formula	space group	case	functional	remark	result
wurtzite AlN	P63mc	Tc on Al's site, charge +2, spin 1, about C3v symmetry, nucleus: Tc with 4 N at 1.89 to 1.94 Å, part of the defect and with the most spin	PBEsol on HSE06 geometries	not checked against measurements	quadrupole coupling eQVzz/h of ⁹⁹Tc -1.32 MHz
amorphous silicon oxycarbide with 9% C and no H (modelled as Si42C10O64)	-	reaction Si-C + HCl → Si-Cl + H-C of one molecule with one Si-C bond, at one 1.89 Å bond picked as typical, with the attacked Si bonded to 3 O and 1 C, and the leaving C to 4 Si at angles of 107°, 114° and 117° to the bond	r2SCAN on r2SCAN+rVV10 geometries	barely checked against measurements; the glass is a bond-switching model; probably about 0.2 eV too low, to judge by coupled cluster on molecules	transition-state energy (relative to the free gas and the empty glass) 3.05 eV; activation barrier (from the molecule's lowest state beside the bond) 1.80 eV
hydroxylated α-Al2O3(0001), with 15.3 bridging OH per nm², then modified (OH replaced by Cl: 15.3 per nm²)	-	recoil ejection of Al2Cl5 from the surface, entire Al₂Cl₅ fragment knocked perpendicularly away from the surface, initially held by 2 Al–Cl bonds with its Al atom 1.71 Å lower than the highest atom, lateral cell area 1.37 nm², 0 K	RPBE on r2SCAN geometries	not checked against measurements	frozen-atom removal energy (to take neutral Al2Cl5 far away with every atom frozen) 3.87 eV
m-HfO₂	-	complex of substitutional lanthanum on the hafnium site and substitutional carbon on the oxygen site, oxygen site having 4 hafnium neighbours, mean distance 2.20 Å, excess of spin-up over spin-down worth 0 μB at charge -1 and 1 μB at charge -2, charge -2 relaxed to a metastable form	HSE06	a lower electronic state was found; such energies were too low in their lab check	vertical photoionization energy (electron release from charge -2) 3.83 eV
Ta₄N₅	#87	Osᵢ diffusion	PBEsol on r2SCAN geometries	not checked against measurements	migration barrier (along [001]) 4.40 eV; upper bound on the migration barrier (in all three dimensions) 4.71 eV; solution energy at the highest saddle (against bulk Os) 8.91 eV
a-InZnO (In:Zn = 1:3)	-	O atom (bonded to 2 In and 2 Zn; to 3 In and 2 Zn without the defect; 2.79 Å from the defect) at an O vacancy with one H 3.4 Å away (charge -1; as H on metal; the missing O was bonded to 3 In and 1 Zn; the metals nearest to the vacant site are In at 1.7 Å, Zn at 2.0 Å, Zn at 2.2 Å, Zn at 2.7 Å and Zn at 3.0 Å)	HSE06 on r2SCAN geometries	such values missed their lab check; a learned potential made the glass; it may ionize in a larger cell; metals trap two of the electrons, and in HSE06 such forms are almost never as stable as charge +1	quadrupole coupling C_Q of ¹⁷O 3.07 MHz
the reaction AlH2(Me-amd)* → AlH2* + Me-amd* on Al/Cu-terminated η2-CuAl(001) (axes b < c < a)	-	Me-amd: N,N'-dimethylacetamidinate	harmonic transition-state theory on optB88-vdW//rev-vdW-DF2	the same calculation in rev-vdW-DF2 missed its lab check on barriers	log10 of the forward rate constant in s⁻¹ (200 °C) 9.4; log10 of the forward rate constant in s⁻¹ (300 °C) 10.3; log10 of the forward rate constant in s⁻¹ (400 °C) 10.9; log10 of the backward rate constant in s⁻¹ (300 °C, per site at unit coverages) 8.5; log10 of the reaction probability per collision from the gas (300 °C) 0.0
2H-MoS₂	#194	complex of substitutional oxygen on the sulfur site and substitutional fluorine on the sulfur site, 2H polytype, lattice fixed to experiment, defect charge 0, point group Cs	HSE06	-	mean distance from O to 3 Mo neighbours (for the defect's O) 2.028 Å; mean distance from F to 2 Mo neighbours (for the defect's F) 2.137 Å
InGaZnO₄ (R3m) doped with boron to 7.7×10²⁰ atoms/cm³ (6.25% of the gallium sites)	-	gallium and zinc occupying different crystal layers, neutral dopant superlattice, r2SCAN cell parameters of the undoped host, site symmetry m (Cs), SOC excluded	r2SCAN	not checked against measurements	computed band gap of the undoped host 1.746 eV; computed gap between the doped cell's filled and empty bands (at the sampled k-points) 1.471 eV
polar orthorhombic (Pca21) HfO₂ with Sr on 3.12% of the cation sites and Nb on 6.25% of the cation sites	-	zero stress, single Hf₂₉Nb₂SrO₆₄ SQS, single domain, axis 1 ∥ long axis, axis 3 ∥ P (fluorite reference)	LDA	not checked against measurements	piezoelectric constant d33 -2.6 pm/V; piezoelectric constant d31 -1.8 pm/V; piezoelectric constant d32 -1.8 pm/V; piezoelectric constant d15 -1.5 pm/V; piezoelectric constant d24 8.4 pm/V; piezoelectric constant d33,f of a clamped film (along c) -3.91 pm/V
hydroxylated (0001) surface of hexagonal La₂O₃ with 10.0 OH groups per nm²	-	surface O atom (bonded to 3 La, and to Hf of the adsorbate; 0.3 Å below the adsorbate-free surface's top heavy atom) beside the adsorbed product of the step O-Hf(NEtMe)3* + H2O → O-Hf(NEtMe)2(OH)* + HNEtMe (earlier: Hf(NEtMe)4 binds at O-H and loses NEtMe as HNEtMe), at a coverage of 0.83/nm²	HSE06 ΔSCF on r2SCAN+rVV10 geometries	its lab check passed, but had no case like this; one of several forms of this termination; the surface is metastable, as it has a lower form; the product may have lower forms; a little less sure, as it converged slowly	core-level O 1s binding energy (from the vacuum level of the adsorbate-free surface, calibrated to one measured line) 532.41 eV
bilayer of GaSe-type GaInS2 (S-Ga-In-S from the bottom) on HfSe2 sliding from AbC AbbA to AbC BccB stacking	-	atomic planes listed from the bottom, A/B/C for anions, layers strained to share one in-plane unit cell	LDA	not checked against measurements	peak interlayer shear stress (out of AbC AbbA stacking) 582 MPa
gas-phase protolysis Ta((CH3)3CN)(N(CH3)2)3 + H2O2 → Ta((CH3)3CN)(N(CH3)2)2(OOH) + HN(CH3)2	-	-	PBE0-D3(BJ)//ωB97X-D3(BJ)	the same calculation in ωB97M-V missed its lab check on activation energies; part of the path wasn't followed, so the barrier may be higher	activation enthalpy at 298 K (from separated reactants, singlet path) -37.3 kJ/mol
wurtzite CdS (P63mc) with Br on 6.25% of the S sites (1.2×10²¹ cm⁻³)	-	periodic array of neutral dopants, at the undoped r2SCAN+rVV10 lattice, no spin-orbit coupling	TASK on r2SCAN geometries	the same calculation in HSE06 missed its lab check	computed change in the band gap (undoped host with as many electrons in jellium) -0.106 eV; rise of the absorption edge (undoped host with as many electrons in jellium) 1.230 eV; optical effective mass (undoped host with as many electrons in jellium) 0.521 m_e; unscreened plasma energy (undoped host with as many electrons in jellium) 1.82 eV
aqueous conversion of [Co(C3H2O4)(OH)(H2O)3] (octahedral, singlet, ligand bound by 2 carboxyl O) to [Co(C3H2O4)(OH)(H2O)3] (octahedral, quintet, ligand bound by 2 carboxyl O)	-	ligand, in any protonation state: malonate	PBE0-D3(BJ)/SMD//B3LYP-D4 with no outer waters	not checked against measurements	standard Gibbs energy change at 25 °C -15.3 kJ/mol
Si-C bond cleavage of the SiF₃-CH₂F cluster by the OH⁻ anion in aqueous solution (pristine or plasma-exposed low-k film model)	-	associative pathway, 3 additional explicit waters, etchant concentration 1 mol/L	PBE0-D3(BJ)/SMD//B3LYP-D4	this method missed its lab check; the change with temperature is unreliable	log10 of the Eyring rate per bond in s⁻¹ (80 °C, 1 mol/L of etchant) -7.0